Simulation summary

According to HSE06 on r²SCAN geometries, a Zn atom (bonded to 4 O at 1.94 to 2.12 Å) in a-InGaZnO (In:Ga:Zn = 5:1:6) (defect-free, quenched sample 2) (remark: such values missed their lab check; a learned potential made the glass; the sign means little, as η is near 1) has a zinc-67 quadrupolar coupling C_Q of -28.4 MHz. According to ωB97X-D3(BJ), gaseous In(AsH3)⁺ (singlet, cation of: (arsine)indium) has a ZPE correction of 0.650 eV, a lowest harmonic frequency of 121 cm-1 and a highest ν_harm of 2354 cm-1. At the ωB97X-D3(BJ) level, the gas-phase abstraction Ru(cymene)(tmm) + OH → Ru(cyclo[C(C(CH3)2)CHCHC(CH3)CHCH])(tmm) + H2O (cymene: p-cymene, tmm: trimethylenemethane) shows a first reactant's reacting C–H bond length of 1.10 Å, a C–H Mayer bond order in the first reactant (reacting bond) of 0.92, a net charge on the Ru atom in reactant 1 by Hirshfeld partitioning of 0.34 e and a reaction-centre C charge in the first reactant by Hirshfeld partitioning of -0.03 e. According to r²SCAN+rVV10, the reaction C-H* + RuO4 → C-(RuO4·H)* on amorphous SiO2 with 4.1 Si-CH3 per nm² (1.45 nm² cell) (remark: not checked against measurements; may include the release of crowding strain; one patch of a glass that a learned potential made; the slab may have a lower form) has an annealed-surface reaction energy, separated reactants to adsorbed products of -1.09 eV. According to PBEsol, the band of the Si-H stretch of SiH bonded to three Si (2 modes per cell) at the reacting site before the step Si-H* + HfCp(NMe2)3 → Si-Hf(C5H5)(NMe2)2* + HNMe2 on H–Si(100)(2×1) with one Si–H bond per dimer atom (1.2 nm² cell) (remark: not checked against measurements; rough, from few k-points) has an IIR per cell (in-plane, x + y) of 38 km/mol. At the optB88-vdW//rev-vdW-DF2 level, the reaction cyclo[CH2CH2CHCHCH]* → CpH* + H* on Si-terminated C49-TiSi2(021) (axes a < c < b) (remark: the same calculation in rev-vdW-DF2 missed its lab check) shows a reaction barrier measured from the adsorbed reactant of 1.08 eV. At the r²SCAN+rVV10 level, a gain peak (mostly the antisymmetric C-H stretch of CH3 bonded to Si) in the infrared difference spectrum (after less before, reacting groups only, field normal to the surface, 20 cm-1 line width) of the step O-H* + SiMe3(NMe2) → O-SiMe3* + HNMe2 on 4H-SiC(0001) passivated with one OH group per surface silicon (1.0 nm² cell) (remark: an idealized termination; the product may have lower forms) shows a harmonic vibrational frequency of 3090 cm-1. At the r2SCAN level, an O atom (bonded to 1 In and 2 Ga; 3.81 Å from the defect) at interstitial H (charge -1; as a hydroxyl; nearest metals Zn at 2.7 Å, In at 2.7 Å, Ga at 3.0 Å, Ga at 3.1 Å and In at 3.2 Å) in amorphous InGaZnO4 of low density (5.24 g/cm³) (remark: not checked against measurements; a learned potential made the glass; metals trap two of the electrons, and in HSE06 such forms are almost never as stable as charge +1; includes a lasting rearrangement of the glass; without the cell's charged background, about 0.2 eV higher per unit of positive charge; with the core hole its sign may differ) shows an initial-state contribution to the O 1s binding energy shift from the average over O atoms in the defect-free film of 0.35 eV and an initial-state chemical shift of the O 1s XPS binding energy from the same atom's defect-free value of 0.01 eV. At the r2SCAN level, the Σ59 (553)[1-10] symmetric tilt grain boundary in rock-salt TiC (remark: not checked against measurements) shows a GB energy of 2.516 J/m2 and an interface excess volume per area of 0.41 Å. At the HSE06-D3(BJ)//r²SCAN+rVV10 level, the reaction Ru(dmbd)(CO)3 → Ru(dmbd)(CO)2* + CO (Ru(dmbd)(CO)3 = tricarbonyl(2,3-dimethylbutadiene)ruthenium) at a full inhibitor layer of butanal (bound by butanal → C4H8O*; 0.9 per nm²) on a-Si3N4 slab terminated by NH2 (4.3 nm⁻²) and NH (4.3 nm⁻²) (1.16 nm² cell) (remark: not checked against measurements; a spectator ligand has slipped on or left its metal; its edge-sharing tetrahedra may be unusually reactive; one patch of a glass that a learned potential made; the slab has a lower form) shows an E(separated products) − E(separated reactants) of 1.14 eV. At the transition-state theory on rev-vdW-DF2//r²SCAN+rVV10 level, the reaction HCl(g) → Cl* + H* (dissociative adsorption) at the two atoms of one dimer (bare As and bare As) on clean β2(2×4) reconstruction of GaAs(001) (the dimer is a top one, 2.55 nm² cell) (remark: r2SCAN+rVV10 missed its lab check on barriers; the saddle may be that of another motion) shows a log10(rate/s⁻¹) per free site from the gas at 1 Torr, 400 °C of -1.6, a log10(rate/s⁻¹) per free site from the gas at 1 Torr, 550 °C of -0.7, a log10(rate/s⁻¹) per free site from the gas at 1 Torr, 700 °C of -0.2, a log k (base 10, s⁻¹) relative to an intermediate as the starting state, T = 400 °C of 0.1, a log k (base 10, s⁻¹) relative to an intermediate as the starting state, T = 550 °C of 2.4 and a log k (base 10, s⁻¹) relative to an intermediate as the starting state, T = 700 °C of 4.0. According to r²SCAN + T-matrix and Boltzmann transport, Ge on P's site in zinc-blende BP [F-43m] (charge -1, no free-carrier scattering, 1e20 defects/cm³) (remark: this method missed its lab check on dopants that give free carriers) has an average inverse relaxation time for phonon-defect scattering at 1.5 THz (mass term only) of 0.067 ns⁻¹, an average inverse relaxation time for phonon-defect scattering at 2 THz (mass term only) of 0.23 ns⁻¹, an average inverse relaxation time for phonon-defect scattering at 3 THz (mass term only) of 1.5 ns⁻¹, an average inverse relaxation time for phonon-defect scattering at 4 THz (mass term only) of 7.4 ns⁻¹, an average inverse relaxation time for phonon-defect scattering at 6 THz (mass term only) of 150 ns⁻¹ and an average inverse relaxation time for phonon-defect scattering at 8 THz (mass term only) of 84 ns⁻¹. According to r2SCAN, an extra Ta atom in amorphous Cu50Ta50 (relaxed from the largest voids, mean over sites) (remark: a learned potential made the glass) has an electrons lost by Ta at the lowest-barrier hop's transition state (Bader analysis) of 0.52 e, a Bader atomic volume of Ta at the saddle point of the lowest-barrier jump of 16.4 Å³, a μ(Ta) at the saddle point, lowest-barrier hop of 0.0 μB and a distance between Ta and the closest neighboring atom at the saddle point of the lowest-barrier jump of 2.48 Å. At the r2SCAN level, an O atom (bonded to 1 H at 0.97 Å, 1 Ti at 2.20 Å and 2 Hf at 2.33 to 2.35 Å; bonded to the added H; 2.1 Å into the amorphous HfO2 from the electrode's outer plane) at H on O's site (2.6 Å into the amorphous HfO2 from the electrode's outer plane) in a stack of TiN(001)/amorphous HfO2/TiN(001) with an excess of 5.2 O atoms nm⁻² (remark: one small model of the interface; the stack has a lower, rebuilt form; atoms move off their sites) shows a Bader charge on O in the ground state of -1.32 e and an electron gain on the core-hole atom in bands within about 1 eV of the Fermi level of 0.00. At the transition-state theory on r²SCAN+rVV10 level, the reaction O-[C4H12NSi]* + Ru(EtCp)2 → O-Ru(EtCp)* + [C4H12NSi]EtCp (Ru(EtCp)2 = bis(ethylcyclopentadienyl)ruthenium) at a full inhibitor layer of bis(dimethylamino)dimethylsilane (bound by SiMe2(NMe2)2 + H* → SiC4H12N* + C2H7N; 1.8 per nm²), less one molecule per cell, on amorphous Al2O3 film surface with an areal OH density of 7.2/nm² (1.11 nm² cell, gas at 10 Pa) (remark: not checked against measurements; a higher saddle may lie on the way; from a constrained structure, not a true saddle; one patch of a glass that a learned potential made; the slab has a lower form; with estimated vibrations) shows a log10 of the prefactor of the reaction from the adsorbed state in s⁻¹ at 250 °C of 12.1 and a lg(k/s⁻¹) for the reaction starting from the adsorbed state, 250 °C of -28.0. At the PW6B95-D3(BJ)//ωB97X-D3(BJ) level, the gas-phase ligand exchange Al(CH3)2Cl + SiH3N(CH3)2 → Al(N(CH3)2)(CH3)Cl + SiH3CH3 (remark: not checked against measurements) shows an enthalpy of reaction at 298 K of -43.8 kJ mol⁻¹. According to BEEF-vdW on rescaled rev-vdW-DF2 geometries, substitutional C on the Rh site 0.8 Å below the Si-terminated (011) surface of MnP-type RhSi (axes b < a < c, C relaxes off the site) (remark: the same calculation in rev-vdW-DF2 missed its lab check on pure metals; reference state: a whole plane shifted sideways, so it may depend on the slab's size) has an impurity segregation energy, E(this site) − E(same site type 3.3 Å deep) of 0.04 eV. At the PBE0-D3(BJ) level, the gas-phase reaction SiH3(NSi2H6) + H2O → SiH2(NSi2H6)(OH) + H2 (NSi2H6: disilylamido) shows an imaginary frequency of the transition state (absolute value) of 1133 cm-1, a dTS(O-H), breaking bond of 1.110 Å, a dTS(Si-H), breaking bond of 1.773 Å, a length of the incipient H-H bond at the saddle point of 1.170 Å and an interatomic distance between silicon and oxygen in the transition state, for the bond that forms of 1.860 Å. According to r2SCAN, the metal with the most spin at an O vacancy (charge +1) in amorphous Ga-Zn oxide (Ga:Zn = 1:1) (remark: not checked against measurements; a learned potential made the glass; the isotropic part lacks core polarization; such forms are almost never the stable ones; some sites may ionize in a larger cell) has an isotropic ⁶⁷Zn hyperfine coupling (mean over 9 sites where that is Zn) of 357 MHz, an isotropic ⁶⁷Zn hyperfine coupling (lowest of 9 sites where that is Zn) of 138 MHz, an isotropic ⁶⁷Zn hyperfine coupling (highest of 9 sites where that is Zn) of 622 MHz and a scatter (1σ) of the isotropic ⁶⁷Zn hyperfine coupling (over 9 sites where that is Zn) of 133 MHz. According to RPBE ΔSCF on r²SCAN+rVV10 geometries, a surface Cu atom (bonded to H and 9 Cu; level with the adsorbate-free surface's top heavy atom; one of 3 alike) beside reacted Ge2H6 (split into Ge2H5 (on Cu) and H (on Cu)) on bare Cu(111) slab (coverage 1.14 per nm²) (remark: its lab check passed, but had no case like this; other products may be lower) has a binding energy of the Cu 2p3/2 photoemission line (zero at the Fermi level, calibrated using one measured line) of 932.75 eV and an EB(Cu 2p3/2) − EB(substrate Cu 2p3/2) of -0.06 eV. At the scalar-relativistic r²SCAN level, an isolated neutral K–Ca atom pair (lowest electronic state found, positive if the Ca end is positive) shows a dipole moment at a separation of 0.2 Å of -0.27 D, a dipole moment at a separation of 0.25 Å of -0.30 D, a dipole moment at a separation of 0.3 Å of -0.37 D, a dipole moment at a separation of 0.35 Å of -0.67 D, a dipole moment at a separation of 0.4 Å of -0.87 D and a dipole moment at a separation of 0.45 Å of 0.92 D. According to r²SCAN with semicore states, an O atom (bonded to 3 Ga at 1.86 to 1.95 Å) in a-In-Ga-O (cation ratio In:Ga = 1:2) (defect-free, quenched sample 1) (remark: such values missed their lab check; a learned potential made the glass) has a ¹⁷O C_Q of 4.35 MHz. At the DD-r²SCAN level, F on O's site next to Si on Hf's site in HfO2 [Pca21] (in its lowest form at each charge) (remark: not checked against measurements) shows a lowest of the three principal elastic dipole components, charge -1, Fermi level pinned to the VBM (positive = lattice dilation) of 9.7 eV, an intermediate principal component of the defect elastic dipole in charge state -1, Fermi energy at the valence-band maximum, positive for a defect that expands the host of 12.9 eV and a largest eigenvalue of the defect force-dipole tensor at charge -1, with the Fermi level at the valence band edge (positive when the defect expands the lattice) of 19.0 eV. According to PBE0-D3(BJ)//ωB97X-D3(BJ), the reaction SiCl(OH)2(g) → Si(OH)2(g) + Cl(g) (remark: not checked against measurements) has a D_0 of 2.89 eV.